## CsCl-type AgBr in Pm-3m
GFN1-xTB (tight binding) results
computed band gap: 1.10 eV
experimental value: AgBr (NaCl structure, Fm-3m): band gap 2.68 eV (indirect, at low temperature)

## PtAu in R-3m
r2SCAN meta-GGA results
cell volume per atom: 16.3 Å3/atom

## Cs₂CdPbBr₆ in P4/mmm, ε_biax = +1.5% in the (100) plane
r2SCAN meta-GGA results
length of lattice vector c: 11.51 Å
theoretical density: 4.525 g/cm^3
average distance from each atom to its closest neighbor: 3.051 Å
minimum distance from Cd to its nearest neighbors: 2.704 Å
maximum first-shell Cd–neighbour separation r_max: 2.944 Å
strain perpendicular to the (100) plane: -0.586 %

## W₃MoSe₈ in Imm2, uniaxial strain ∥ [001]: +3%, transverse dimensions constant
GFN1-xTB (tight binding) results
remark: doubtful
hole effective mass (harmonic mean over directions): 1.263 mₑ